Computed values

[MS-PBEl] chalcopyrite BCuSe2, +1.5% uniaxial strain parallel to [110]: energy relative to the unstrained cell = 1.256 meV/atom, uniaxial stress, positive in tension = 1.973 GPa